Calculated properties

With r²SCAN, we obtain for tetragonal KTiF5 (potassium titanium fluoride) [P4/m] a static dielectric constant ε_0 of 9.5. Calculations on YAgAl2 [R-3m] with isotropic Eliashberg theory in PBEsol yield a T_c (isotropic Migdal–Eliashberg) of 0.5 K.